First-principles data

* α-cristobalite SiO2(101) slab with 4.9 single Si–OH groups per square nanometer of surface, reaction O-H* + Ge(OEt)4 → O-Ge(OEt)3* + EtOH (first ligand exchange), 1.63 nm² cell: r2SCAN+rVV10 saddle-point distance R(H···O) of the bond formed in the reaction 1.22 Å, saddle-point distance R(Ge···O) of the bond formed in the reaction 2.12 Å, TS bond length of the scissile O-H bond 1.20 Å, TS bond length of the scissile Ge-O bond 1.88 Å, lower limit on νi of the TS imaginary mode 860 1/cm